{"formula": "Mg₁₄CoVO₁₆", "sg": "No. 47", "xc": "r²SCAN+U", "electron effective mass [m_e]": 13.00}
{"formula": "RhAu2Bi8", "sg": "C2/m", "xc": "r²SCAN+rVV10", "mean Bader basin volume (Rh) [Å³]": 19.8, "mean Bader basin volume (Au) [Å³]": 25.5, "mean Bader basin volume (Bi) [Å³]": 30.6}
{"formula": "HfNbCr4", "sg": "F-43m", "xc": "r²SCAN", "remark": "metallic, and in good metals electrons carry most of the heat", "bulk over shear modulus": 2.76, "longitudinal sound speed [km/s]": 5.94, "transverse sound speed [km/s]": 2.94, "mean sound speed [km/s]": 3.30, "Debye temperature [K]": 406, "minimum lattice thermal conductivity [W/(m K)]": 1.1}
{"formula": "CoZnGa", "sg": "No. 47", "xc": "r²SCAN", "reflectance (450 nm) [%]": 40, "reflectance (550 nm) [%]": 48, "reflectance (633 nm) [%]": 52, "reflectance (650 nm) [%]": 53}